DFT results

When the reaction O-Zr(NMe2)3* + NH3 → O-Zr(NH2)(NMe2)2* + HNMe2 (co-reactant's ligand exchange; following O-H* + Zr(NMe2)4 → O-Zr(NMe2)3* + HNMe2; the grafted Zr is bonded to one O and one OH of the surface) on α-cristobalite SiO2(101) with 4.9 single silanols per nm² (1.63 nm² cell) is calculated with RPBE//r2SCAN+rVV10 (remark: r2SCAN+rVV10 missed its lab check on barriers; a barrierless path may exist; a lower path may exist), the energy barrier measured from the adsorbed state is 1.25 eV and the transition-state energy relative to the separated reactants is 1.22 eV.